amorphous HfO2 with 6.7 F per nm², tricarbonyl(trimethylenemethane)ruthenium adsorbed on a full inhibitor layer of butanethiol (bound by BuSH + F* → C4H9S* + HF; 4.2 per nm²), 1.19 nm² cell by HSE06-D3(BJ)//r²SCAN+rVV10 (remark: not checked against measurements; one patch of a glass that a learned potential made; the slab has a lower form) => energy change on adsorption of the intact molecule (negative if bound) -0.69 eV
clean TiN(100), trimethylgallium adsorbed on a full inhibitor layer of butanethiol (bound by BuSH → C4H9S* + ½ H2; 5.6 per nm²), less one molecule per cell,, 1.78 nm² periodic slab model by rev-vdW-DF2//r²SCAN+rVV10 (remark: not checked against measurements; the reference layer relaxed to a lower form) => energy change on adsorption of the intact molecule (negative if bound) -0.37 eV
amorphous SiO$_{2}$ surface bearing 4.1 OH groups per nm², bis(cyclopentadienyl)dihydridomolybdenum adsorbed on a full inhibitor layer of acetic acid (bound by AcOH + OH* → C2H3O2* + H2O; 3.4 per nm²), less one molecule per cell,, 1.45 nm² periodic slab model by r²SCAN+rVV10 (remark: not checked against measurements; one patch of a glass that a learned potential made; the slab has a lower form) => energy change on adsorption of the intact molecule (negative if bound) -0.67 eV
clean W(110), MoO2Br2 adsorbed on a full inhibitor layer of bis(dimethylamino)dimethylsilane (bound by SiMe2(NMe2)2 → SiC4H12N* + C2H6N*; 1.3 per nm²), less one molecule per cell,, 1.48 nm² periodic slab model by r²SCAN+rVV10 (remark: not checked against measurements) => energy change on adsorption of the intact molecule (negative if bound) -4.58 eV